HSE06 on r²SCAN geometries predicts that an O atom (bonded to 2 In and 1 Ga; 3.09 Å from the defect) at an O vacancy (charge 0; the missing O was bonded to 1 In and 2 Ga; nearest metals Ga at 1.4 Å, Ga at 1.5 Å, In at 2.3 Å, In at 3.3 Å and In at 3.7 Å) in a-InGaZnO4 obtained at a quenching rate of 270 K ps⁻¹ (remark: such values missed their lab check; a learned potential made the glass; includes a lasting rearrangement of the glass) has a C_Q(¹⁷O) of 5.57 MHz.